First-principles data

Compound; Space group; Theory; Mean distance from the Cs site to its 12 nearest neighbours [Å]
CsNaNb2O6; No. 6; r²SCAN; 3.205